Simulation summary

At the HSE06 level, Hf3CoIrCuInSb2 (P3m1, No. 156) shows a calculated least direct gap of 1.40 eV and a calculated band gap with spin-orbit coupling of 0.99 eV.
At the HSE06 level, SnTe3O8 (Ia-3, No. 206) shows a magnetic moment of 0.00 μB/atom.
According to r2SCAN, Er4Mg7Ge6(001) surface (C2/m, No. 12) has a surface energy of 1.04 J/m2.
At the r2SCAN level, anti-K2NiF4-type Ca4As2O shows a formation energy of -1.95 eV/atom.